| Crystal | Space group | Case | Method | ΔV/V0 at 15% tensile strain [%] | ΔV/V0 at 17.5% tensile strain [%] | ΔV/V0 at 20% tensile strain [%] | ΔV/V0 at 22.5% tensile strain [%] | ΔV/V0 at 25% tensile strain [%] | ΔV/V0 at 27.5% tensile strain [%] |
|---|---|---|---|---|---|---|---|---|---|
| beryllium selenide | F-43m | [110] tensile deformation with full transverse and shear relaxation | r2SCAN | 7.6 | 8.7 | 9.7 | 10.7 | 11.7 | 12.5 |